Ta2MnFe [No. 225], (110)-oriented surface, d_slab = 6.4 Å | r2SCAN meta-GGA | total magnetic moment per atom 0.66 μ_B/atom
Hf4ZrS8Te2, sheet | HSE06 hybrid DFT | electron affinity 4.82 eV
Ti4Ru5Sn [No. 123], (110)-oriented surface, d_slab = 8.7 Å | vdW-DF3-opt1 (remark: doubtful: it includes the strain energy of another functional's geometry) | surface formation energy 2.45 J/m²
Nb12BiSb3 [Fm-3] | MS2 | electronic density of states near the Fermi level (within about 0.4 eV) 0.674 states/eV per atom
Ba4PtO6 [R-3c], In substituting for Pt, 1 in 4 | r2SCAN meta-GGA | maximum spin magnetic moment on a single atom 0.123 Bohr magnetons
Nb2Sn3S7Se3 [No. 8], atomically thin sheet, layer number N = 1 | rVV10 | ionization potential (IP) 5.89 eV
NbMoCr2C2 [No. 99] | r2SCAN meta-GGA | ΔE_f -0.13 eV/atom
L21 VNi2Al, (110)-oriented surface, d_slab = 6.1 Å | HSE06 hybrid DFT | vacuum work function 4.49 eV
Cs2PdTe2 [No. 71] | HSE06 hybrid DFT | theoretical E_g (direct) 2.072 eV
NbFe2Pd9 [No. 123], neutral vacancy on the Pd sublattice (site 1 of 4), 48 atoms/cell | r2SCAN meta-GGA (remark: not the ground state) | electronic density of states near the Fermi level (within about 0.4 eV) 0.643 states/eV per atom | spin polarization around the Fermi energy -41.73 % | M_tot per cell 36.1 Bohr magnetons | maximum spin magnetic moment on a single atom 3.564 Bohr magnetons
Hf2Zr3Se7Te3 [No. 8], atomically thin sheet, thickness of 2 layers | HSE06+D3(BJ) | electron affinity 4.90 eV
GaAl2P3 [No. 9] | GFN1-xTB (tight binding) | G_H 36.99 GPa | VRH Young's modulus 93.55 GPa | ν (Hill average) 0.264 | Vickers hardness H_V from an empirical formula 5.586 GPa | isotropic aggregate V_P 6.474 km/s | transverse sound velocity v_t of the polycrystalline aggregate 3.664 km/s
Pd3Se [Cmcm], (100) surface, 3.8 Å film | HISS | theoretical bandgap energy 0.00 eV
CaNi2SiAs [No. 107] | r2SCAN meta-GGA | electronic density of states near the Fermi level (within about 0.4 eV) 0.596 states/eV per atom
Zr4RuRh3 [No. 38] | r2SCAN meta-GGA | Debye temperature from elastic constants 339.4 K
ZrNiGe2 [P4/nmm], Ti substituting for Zr, 1 in 8 | DFT (PBEsol) | electronic density of states near the Fermi level (within about 0.4 eV) 0.645 states/eV per atom